germanium at the coincidence-lattice interface of molybdenum (110) with the titanium-terminated (111) face of TiN, one solute atom per 0.98 nm², matched at 14:13 surface cells, rotated by 0.8°, TiN strained by 0.2% and -2.7%; r2SCAN (remark: this method missed its lab check; an idealized interface, with no sites tried inside the TiN); Rice-Wang change in cleavage work per impurity atom (negative when embrittling), impurity left on the Mo side of the cleaved interface: -1.02 eV; change in ideal work of separation per area, solute remaining on the Mo surface: -0.17 J/m^2